DFT results

rev-vdW-DF2 gives CHCC adsorbed on the Mo (110) facet a shortest interfacial C–Mo bond, adsorbate C to surface Mo of 2.06 Å, a maximum C–C bond distance in the adsorbate of 1.45 Å and a C–H bond length in the adsorbate of 1.10 Å.

rev-vdW-DF2 predicts that C6H6 on Mo/N-terminated β-Mo2N(001) has a shortest interfacial C–Mo bond, adsorbate C to surface Mo of 2.24 Å and a maximum C–C bond distance in the adsorbate of 1.48 Å.